{"compound": "clean Ir(111)", "system": "reaction Me* + H* → CH4 (ligand's removal by adsorbed hydrogen; following CH4 → Me* + H*), surface cell area 1.02 nm²", "method": "rev-vdW-DF2//r2SCAN+rVV10", "remark": "not checked against measurements", "barrier height [eV]": 0.66, "backward barrier from the adsorbed products [eV]": 0.68}
{"compound": "gas-phase dissociation Sb(OEt)2⁺ → Sb(OEt) + OEt⁺ (rearranged)", "method": "ωB97M-V//ωB97X-D3(BJ)", "remark": "not checked against measurements", "ΔE of dissociation at 0 K [eV]": 2.26}
{"compound": "Pca2_1 Hf₀.₅Zr₀.₅O₂(001) ferroelectric capacitor with Si-terminated MoSi₂(001) electrodes under short-circuit boundary conditions", "system": "8 cation planes thick, ordered alloy, tetragonal MoSi2 strained to fit the film, abrupt single-domain model, polarization counted from cubic fluorite, polarized from bottom to top, with one O moved from the film's outermost layer into the electrode at the top interface, one per 53 Å², neutral cell", "method": "spin-polarized r2SCAN+rVV10 on geometries relaxed without spin", "remark": "not checked against measurements; an unfinished lab check has two electrodes in the wrong order", "energy change on moving that oxygen atom into the electrode [eV]": 4.40}
{"compound": "Co(0001) with adsorbed PF₂O", "method": "rev-vdW-DF2", "net Bader charge of the adsorbate [e]": -0.57, "adsorption-induced work function shift Δφ for a surface area of 0.85 nm² per adsorbate [eV]": 0.35, "highest harmonic wavenumber of the adsorbate [cm^-1]": 902}
{"compound": "W at the (213̄1) twin GB in Ru (hcp)", "system": "substitutional solute on the Ru site, 1.07 atoms nm⁻²", "method": "PBEsol + Landauer transport", "remark": "the same calculation in r2SCAN missed its lab check on pure metals' clean boundaries; may not be converged", "segregation-induced change in GB specific resistance [fΩ m²]": 0.022, "area-specific resistance [fΩ m²]": 0.789, "mean probability of electron backscattering at the interface [%]": 54.4, "Landauer conductance per unit area [×10¹⁵ S/m²]": 0.6892}
{"compound": "HI adsorbed on Si-terminated Mo3Si(110)", "method": "rev-vdW-DF2", "remark": "this method missed its lab check on binding energies; some starts fell apart, so it may be short-lived", "harmonic Gibbs free energy of adsorption at 10 Pa and 200 °C [eV]": 0.54, "harmonic Gibbs free energy of adsorption at 10 Pa and 300 °C [eV]": 0.75, "harmonic Gibbs free energy of adsorption at 10 Pa and 400 °C [eV]": 0.97}
{"compound": "(101)-oriented α-cristobalite SiO₂ with 4.9 single surface silanol groups per square nanometer", "system": "etch step (*O)2SiF2 + H2O(g) + H2O(g) → (*O)SiF2(OH) + *OH + H2O(g) (H2O breaking the Si-O back bond, with a second H2O as the proton's relay; once the site has reacted with 1 HF), 1.63 nm² supercell", "method": "rev-vdW-DF2//r2SCAN+rVV10", "remark": "not checked against measurements", "coadsorption energy E_coads of both reactant molecules (negative = bound) [eV]": -1.33, "energy of the separated products relative to the separated reactants [eV]": -0.15, "ΔE_rxn (separated reactants → separated products, best site found) [eV]": -0.28, "energy change on forming the adsorbed products from the separated reactants [eV]": -0.73, "energy required to desorb the volatile reaction product [eV]": 0.58}
{"compound": "a-InGaZnO₄ obtained at a quenching rate of 270 K ps⁻¹", "system": "O atom (bonded to 1 In and 2 Ga; 3.73 Å from the defect) at an O vacancy (charge +2; the missing O was bonded to 1 In and 2 Zn; nearest metals Zn at 1.9 Å, Zn at 2.3 Å, In at 2.4 Å, Zn at 3.3 Å and In at 3.3 Å)", "method": "LAK on r2SCAN geometries", "remark": "such values missed their lab check; a learned potential made the glass", "¹⁷O QCC (C_Q) [MHz]": 3.22}
{"compound": "pair of neutral Fe and Sr atoms in vacuum", "system": "μ < 0 if Sr is δ−, lowest-energy electronic solution found", "method": "scalar-relativistic r2SCAN", "dipole moment at R = 1.2 Å [D]": -0.17, "dipole moment at R = 1.3 Å [D]": 0.22, "dipole moment at R = 1.4 Å [D]": 0.73, "dipole moment at R = 1.5 Å [D]": 4.57, "dipole moment at R = 1.6 Å [D]": 4.69, "dipole moment at R = 1.8 Å [D]": 5.03}
{"compound": "single Co adatom on one pseudomorphic layer of Nb grown on Ta(110)", "method": "transition-state theory on PBEsol with r2SCAN+rVV10's prefactor", "remark": "not checked against measurements; functionals disagree on its spin; the added element's arrangement is assumed", "jump rate per path along the easiest diffusion direction at 25 °C [s⁻¹]": 15000, "jump rate per path along the easiest diffusion direction at 100 °C [s⁻¹]": 620000, "jump rate per path along the easiest diffusion direction at 250 °C [s⁻¹]": 4.4e+07, "jump rate per path along the easiest diffusion direction at 400 °C [s⁻¹]": 4.6e+08}
{"compound": "the gas-phase ion-pair formation e⁻ + nPrCOOH → CH2C(O)OH⁻ + C2H5⁺ + e⁻", "system": "parent molecule: butyric acid", "method": "CCSD(T)//ωB97X-D3(BJ)", "remark": "not checked against measurements", "minimum energy thermochemically required for the reaction at 0 K [eV]": 9.97}
{"compound": "SiH₃Cl adsorbed on NiSi(111) exposing both Ni and Si atoms", "method": "detailed balance with unit sticking on r2SCAN+rVV10//rev-vdW-DF2", "remark": "the same calculation in rev-vdW-DF2 missed its lab check on binding energies", "desorption rate constant at 200 °C, log10(k/s⁻¹)": 11.5, "desorption rate constant at 300 °C, log10(k/s⁻¹)": 12.0, "desorption rate constant at 400 °C, log10(k/s⁻¹)": 12.3}